Calculated properties

Q: What does r²SCAN+rVV10 give for the etch step *ReBr + *Br → ReBr2(g) (the Re is an adatom, and takes Br from the terrace) on Re(0001) with a terrace Br coverage of 3.8 nm⁻² (surface area of 1.05 nm² per cell) (remark: not checked against measurements; a higher saddle may lie on the way; the open-shell product is less sure)?
A: The overall barrier including desorption (largest rise from any state to a later one) is 6.06 eV.

Q: What does PBEsol on r²SCAN geometries give for Ga_Ta in a-Ta$_4$N$_5$ (average over sites) (remark: not checked against measurements; a learned potential made the glass; only 2 sites gave a value; sites were chosen for an easy hop of the host's atom)?
A: The attractive interaction energy with a neighbouring Ta vacancy (negative if repulsive) is -0.03 eV and the activation barrier for a jump into an adjacent vacant Ta site is 0.28 eV.

Q: What does r²SCAN (VASP) give for Se on Ag's site at the intrinsic stacking fault on (111) in Ag in Fm-3m?
A: The net atomic charge of Se from Bader analysis, site nearest the fault plane is -0.5 e, the distance from Se on the site closest to the fault plane to its nearest Ag neighbor is 2.940 Å, the off-center displacement of Se at the site closest to the fault plane is 0.01 Å, the selenium Bader net charge away from the fault (bulk-like site) is -0.5 e, the distance from Se to its nearest Ag neighbor in the bulk-like region far from the fault is 2.938 Å and the Se off-site displacement (far from the fault plane) is 0.00 Å.

Q: What does B2GP-PLYP-D3(BJ)//ωB97X-D3(BJ) give for gaseous Ir(EtCp)(C2H4)2 (name: (ethylcyclopentadienyl)bis(ethylene)iridium) (remark: not checked against measurements)?
A: The vertical IE is 7.38 eV and the adiabatic ionization energy is 6.90 eV.

Q: What does HSE06 hybrid DFT give for Cr at the Hf position in monoclinic ordered Hf$_{0.5}$Zr$_{0.5}$O$_2$ in Pc (atomically ordered alloy, global-minimum geometry for each charge state q) (remark: the supercell may bias an open shell's anisotropy; not checked against measurements)?
A: The P$_{min}$ (q = 0), lowest principal value of the elastic dipole tensor P$_{ij}$ (P > 0 for expansion) is -8.3 eV, the middle principal value of the elastic dipole tensor P$_{ij}$ at q = 0 (positive = expands the crystal) is -6.3 eV and the largest principal value of the elastic dipole tensor in charge state 0 (positive for lattice expansion) is 3.0 eV.

Task: estimate the r²SCAN+rVV10 result for the reaction N-H* + HfCpCl3 → N-Hf(C5H5)Cl2* + HCl (HfCpCl3 = trichloro(cyclopentadienyl)hafnium) on amorphous Si$_3$N$_4$ with 4.3×10¹⁴ cm⁻² NH$_2$ and 4.3×10¹⁴ cm⁻² NH (A = 1.16 nm² per cell) (remark: its edge-sharing tetrahedra may be unusually reactive; one patch of a glass that a learned potential made; the slab has a lower form).
Answer: bond distance of the new Hf-N bond in the final state 2.05 Å

Q: What does ωB97X-D3(BJ) give for the gas-phase ligand exchange Cu(acac)2 + SiH3N(CH3)2 → Cu(N(CH3)2)(acac) + SiH3OC(CH3)(CHC(CH3)(O)) (acac: acetylacetonate)?
A: The Cu–N internuclear separation for the new bond in the first-listed product is 1.81 Å, the Cu–N Mayer bond order in the first product (new bond) is 1.02 and the Hirshfeld atomic charge of copper in product 1 is 0.49 e.

Q: What does r2SCAN meta-GGA give for an O atom (bonded to 4 In; 3.64 Å from the defect) at interstitial H (charge -1; as a hydroxyl; nearest metals Ga at 2.4 Å, Ga at 2.5 Å, In at 2.6 Å, Zn at 3.0 Å and In at 3.1 Å) in amorphous mixed oxide of indium, gallium and zinc in the atomic proportions 5:1:3 (remark: not checked against measurements; a learned potential made the glass; it may ionize in a larger cell; metals trap two of the electrons, and in HSE06 such forms are almost never as stable as charge +1; includes a lasting rearrangement of the glass; without the cell's charged background, about 0.2 eV higher per unit of positive charge; with the core hole its sign may differ)?
A: The O 1s binding energy shift in the initial-state approximation, relative to the O mean in the pristine film is 0.34 eV and the initial-state O 1s core-level binding energy shift relative to the same atom in the defect-free structure is 0.10 eV.

Q: What does HSE06-D3//r²SCAN+rVV10 give for SiMe3Cl adsorbed on fluorinated monoclinic ZrO2(-111), with 18.0 F per nm² (molecular adsorbate, areal density 0.75 nm⁻²) (remark: not checked against measurements; the surface is metastable, as it has a lower form; a bond of the surface opens)?
A: The adsorption energy, negative when adsorption is favourable is -0.81 eV.

Q: What does rev-vdW-DF2//r²SCAN+rVV10 give for the reaction O-SiMe2(NMe2)* + H → O-SiMe(NMe2)(CH2)* + H2 (hydrogen abstraction by a radical; following O-H* + SiMe2(NMe2)2 → O-SiMe2(NMe2)* + HNMe2; the grafted Si is bonded to one O of the surface) on α-cristobalite SiO$_2$(101) with 4.9 single Si-OH groups per nm² (A = 1.63 nm² per surface cell) (remark: not checked against measurements)?
A: The E$_{ads}$ before reaction (negative = bound) is -0.09 eV, the E$_{rxn}$ (separated products vs. separated reactants) is -0.16 eV, the reaction energy excluding product desorption (separated reactants to adsorbed products) is -0.23 eV and the desorption energy E$_{des}$ (gaseous product) is 0.08 eV.

Q: What does r²SCAN on r²SCAN+rVV10 geometries give for a surface Ru atom (bonded to O and 9 Ru, and to N of the adsorbate; 1.1 Å below the adsorbate-free surface's top heavy atom) beside the adsorbed product of the step SiMe3(NMe2) → SiMe3* + NMe2* on Ru(0001), with a quarter layer of O in hcp hollows (2×2) (coverage 0.99 per nm²) (remark: the product may have lower forms)?
A: The Bader charge on Ru in the ground state is 0.39 e and the Bader charge on Ru in the core-hole state, including the charge of the hole is 0.06 e.

Task: estimate the r²SCAN on HSE06 geometries result for C at the O position in α-Al$_2$O$_3$ in R$\bar{3}$c (charge +1, spin 1/2, about C1 symmetry, nucleus: Al with 6 O at 1.83 to 1.97 Å, 2.92 Å from the atom with the most spin) (remark: this charge is never the stable one; the isotropic part lacks core polarization).
Answer: ²⁷Al Fermi contact coupling A$_{iso}$ 16.4 MHz and axial hyperfine coupling constant b of ²⁷Al with A∥ = a + 2b 1.57 MHz

Q: What does RPBE on rescaled r²SCAN geometries give for H migration by the interstitial mechanism in NbAl3 in I4/mmm (remark: not checked against measurements)?
A: The classical energy barrier to three-dimensional migration (no ZPE) is 0.95 eV and the E$_m$ for 3D diffusion (incl. r2SCAN ZPE) is 0.94 eV.

Task: estimate the HSE06-D3(BJ) on r²SCAN+rVV10 geometries result for a parallel bilayer of boron phosphide on MoS2 in AbA Ab stacking (stacking order: bottom → top, anions: uppercase, in-plane lattices: strained to match) (remark: not checked against measurements; sensitive to the layer spacing, which this method didn't relax).
Answer: energy relative to AbA Bc stacking 61.51 meV per unit cell

Q: What does ωB97M-V/SMD//B3LYP-D4 give for the reaction intermediate for Si–N bond cleavage by OH⁻ in the SiBN cluster model Si(OH)$_3$-NHBH$_2$ in aqueous solution (3 further explicit waters, etchant at 1 mol/L, associative path; at this point: adduct)?
A: The Si–N(leaving group) Wiberg bond index is 0.55, the IAO charge on the central Si atom is 1.83 e and the intrinsic atomic orbital (IAO) charge of the departing nitrogen is -0.91 e.

Q: What does PBEsol ΔSCF on r²SCAN+rVV10 geometries give for a surface Si atom (bonded to 3 Si, and to C of the adsorbate; 0.2 Å below the adsorbate-free surface's top heavy atom) beside reacted GaMe3 (split into C2H6Ga (on Si) and CH3 (on Si)) on pristine p(2×2)-reconstructed Si(100) with buckled dimers (coverage = 0.85/nm2) (remark: its lab check passed, but had no case like this; other products may be lower)?
A: The Si 2p3/2 XPS peak position on a binding-energy scale zeroed at the adsorbate-free surface's vacuum level and calibrated with one measured line is 104.44 eV and the silicon 2p3/2 core-electron binding energy shift (ΔCEBE) from the same level in the substrate is 0.10 eV.

Q: What does DFT (PBEsol) give for Lu-substituted polar orthorhombic HfO$_2$ with Lu on 6.25% of cation sites and 1.56% of the O sites vacant to compensate it (one Hf$_{30}$Lu$_2$O$_{63}$ quasi-random supercell as a single-domain (001) film, equibiaxial strain of 0%, Voigt axes set with 1 on the long axis and 3 on the polarization vector counted from the fluorite structure) (remark: not checked against measurements)?
A: The e33 is -1.21 C/m2, the e31 is -1.30 C/m2, the e32 is -1.28 C/m2, the e15 is -0.18 C/m2 and the e24 is 0.65 C/m2.

Task: estimate the rev-vdW-DF2 on r²SCAN+rVV10 geometries result for the reaction Si-Si + HF → Si-F + H-Si of one molecule with one Si-Si bond in amorphous SiO_x network with stoichiometry x = 1.5 (represented by Si$_{44}$O$_{66}$) (mean value for 3 representative bonds) (remark: barely checked against measurements; the glass is a bond-switching model; probably about 0.2 eV too low, to judge by coupled cluster on molecules; at some sites a higher saddle may lie on the way).
Answer: E$_{TS}$ (vs. free gas + empty glass) 1.21 eV and barrier to reaction from the molecule's energetically most favourable state beside the bond 1.19 eV

Task: estimate the transition-state theory with Eckart tunneling on PBE0-D3(BJ)//ωB97X-D3(BJ) result for the vapor-phase ligand metathesis of GaF$_3$ with SiH$_2$Cl$_2$ giving GaClF$_2$ and SiH$_2$ClF (remark: not checked against measurements; overstated, as the saddle lies below the reactants).
Answer: log10 k$_{HPL}$ at 100 °C (k in cm³/molecule/s) -10.4, log10 k$_{HPL}$ at 200 °C (k in cm³/molecule/s) -11.2, log10 k$_{HPL}$ at 300 °C (k in cm³/molecule/s) -11.7 and log10 k$_{HPL}$ at 400 °C (k in cm³/molecule/s) -12.0

Task: estimate the HSE06 hybrid DFT result for an O vacancy holding one H (charge 0; as H on metal; the missing O was bonded to 1 Ga and 3 Zn; nearest metals Zn at 1.8 Å, Ga at 1.9 Å, Zn at 2.2 Å, Zn at 2.7 Å and Zn at 3.5 Å) in amorphous mixed oxide of indium, gallium and zinc in the atomic proportions 1:3:6 (remark: not checked against measurements; a learned potential made the glass; it may ionize in a larger cell).
Answer: relative energy E$_{rel}$ (zero at the mean of the two neighboring charge states, positive for a never-stable form) 0.56 eV

Task: estimate the r²SCAN ΔSCF on HSE06 geometries result for a Si atom (bonded to 4 O at 1.59 to 1.62 Å; 1.7 Å into the amorphous SiO2 from the Si/SiO2 interface at the channel's upper face) in a stack of La-doped HfO$_2$/SiO$_2$/Si(001) (remark: atoms' shifts narrowly missed their lab check; one small model of the interface; the frozen core made Si's shifts 12% too large in test molecules; includes this model's interface dipole).
Answer: ΔE$_B$(Si 2p) referenced to the average line position inside the silicon 3.81 eV

Q: What does PBE0-D3(BJ) give for the gas-phase reaction Se(NCO)2 → Se(NCO) + NCO?
A: The Se-N bond distance to the departing ligand in the reactant complex is 1.838 Å, the total Wiberg-Mayer bond index to the leaving ligand is 0.86, the relaxed force constant of the bond that breaks is 197 N/m, the total Bader charge of the departing ligand in the reactant complex is -0.46 e and the ΔE$_{elec}$ for dissociation into unrelaxed fragments is 262 kJ mol⁻¹.

Task: estimate the r2SCAN meta-GGA result for an O atom (bonded to 2 In, 1 Ga and 1 Zn; to 1 In, 1 Ga and 1 Zn without the defect; 3.80 Å from the defect) at an O vacancy holding one H (charge -1; as H on metal; the missing O was bonded to 3 In and 1 Zn; nearest metals In at 2.2 Å, In at 2.2 Å, Zn at 2.3 Å, In at 2.3 Å and Ga at 3.2 Å) in amorphous mixed oxide of indium, gallium and zinc in the atomic proportions 4:2:3 (remark: not checked against measurements; a learned potential made the glass; it may ionize in a larger cell; metals trap two of the electrons, and in HSE06 such forms are almost never as stable as charge +1; without the cell's charged background, about 0.2 eV higher per unit of positive charge; with the core hole its sign may differ).
Answer: O 1s binding energy shift in the initial-state approximation, relative to the O mean in the pristine film -0.47 eV and initial-state O 1s core-level binding energy shift relative to the same atom in the defect-free structure -0.11 eV

Q: What does r²SCAN+rVV10//rev-vdW-DF2 give for the reaction Ti(Cp)* → Ti(cyclo[CCHCHCHCH])* + H* on Si/Ti-terminated C54-TiSi2(131) (axes a < b < c) (remark: this method puts whole depositions too far uphill)?
A: The Δ$_r$E for separately adsorbed species is 0.51 eV.